Calculated properties

Crystal & Space group & Case & Theory & Bond length N-O (at the defect) [Å] \\
\hline
monoclinic HfO₂ & No. 14 & V(O)-N(O) pair, charge +3, at a 3-fold site of O, C1 symmetry & HSE06 at r2SCAN's lattice & 1.493 \\